According to HSE06 ΔSCF on r2SCAN+rVV10 geometries, a surface Ge atom (bonded to 2 Ge, and to O of the adsorbate; 0.2 Å above the adsorbate-free surface's top heavy atom) beside adsorbed atomic O on bare Ge(100), with buckled dimers (p(2×2)) (coverage 0.78 per nm²) (remark: a 3p hole stands in for the 3d one; a bond of the surface opens) has a Ge 3d5/2 BE (vs. E_vac of the adsorbate-free surface, one-point calibration to experiment) of 33.89 eV and a Ge 3d5/2 core-level shift with respect to the substrate line of 0.07 eV.
According to HSE06 ΔSCF on r2SCAN+rVV10 geometries, a surface Ge atom (bonded to H and 3 Si; 0.4 Å below the adsorbate-free surface's top heavy atom) beside reacted HBr (split into Br (on Si) and H (on Ge)) on bare Si0.5Ge0.5(100), with buckled dimers (p(2×2)) (coverage 0.82 per nm²) (remark: its lab check passed, but had no case like this; one random arrangement of the alloy; a 3p hole stands in for the 3d one; other products may be lower) has a Ge 3d5/2 BE (vs. E_vac of the adsorbate-free surface, one-point calibration to experiment) of 34.22 eV and a Ge 3d5/2 core-level shift with respect to the substrate line of 0.28 eV.